zinc-blende magnesia, (110) surface plane, 21.2 Å film; MS2; electron affinity 2.37 eV; vs lab value: MgO (Fm-3m): electron affinity = 1 eV
GeSi2N4 in P21/m, S substituting for N (site 2 of 4), 1 in 16; DFT-PBEsol; length of lattice vector a 7.935 Å; b lattice parameter 3.031 Å; unit-cell parameter c 7.803 Å; ⟨d_NN⟩ (dopant site, 3-fold coordination) 2.200 Å; volumetric strain based on volume per atom 4.682 %
Fe2S3 in R-3c; r2SCAN+rVV10 (remark: doubtful); N(E) within ~0.2 eV of E_F 0.227 states/eV per atom
Pb3SSeTe in P3m1; DFT-PBEsol; electron effective mass 0.12 m0